Computed values

TASK run on near-interface oxygen vacancy in the Al2O3/Ga-terminated GaAs(001) stack, 0.1 Å into the amorphous Al2O3 from interface 1, the upper cation-terminated (001) face of GaAs against Al2O3 (remark: one site in one model; a metastable level in HSE06; the same calculation in HSE06 missed its lab check) finished: E(-1/-2) − EV, with EV of GaAs = 1.53 eV